First-principles data

The (11-20) surface of Mg2Zn3S3Te2 (R3m) (8.2 Å film) was studied in WC, where its electron affinity (EA) equals 3.2 eV.
orthorhombic silver indium sulfide(100) surface (Pmn2_1) (8.2-Å-thick slab) was studied in r²SCAN+D4, where its electron affinity (EA) equals 4.5 eV.
monoclinic HgCu2SiS3Se(010) surface (Cm) (3.9-Å-thick slab) was studied in r²SCAN+D3(BJ), where its electron affinity (EA) equals 4.8 eV.
trigonal Zn3MgS3Se(11-20) surface (P3m1) (7.8-Å-thick slab) was studied in DFT (LDA), where its electron affinity (EA) equals 3.9 eV.
Within hybrid DFT (HSE06), orthorhombic FeLuO3(100) surface (11.0-Å-thick slab) is found to have an electron affinity (EA) of 3.7 eV.
monoclinic Al5As3Sb2(010) surface (Cm) (4.2-Å-thick slab) was studied in HSEsol, where its electron affinity (EA) equals 3.5 eV.
Within DFT (r2SCAN), the (100) surface of BaSrMgAs2 (Cmc21) (9.0 Å film) is found to have an electron affinity (EA) of 2.6 eV.
Within r²SCAN+rVV10, the (11-20) surface of CrCdO6I (P312) (10.2 Å film) (remark: not the ground state) is found to have an electron affinity (EA) of 5.1 eV.